| formula | symmetry | case | functional | electronic DOS in a window of about ±0.4 eV centered on the Fermi energy [states/eV per atom] |
|---|---|---|---|---|
| ScRhCu2 | P4/mmm, No. 123 | Rh-site Ru (RuRh), 1 out of 8 | r2SCAN | 0.182 |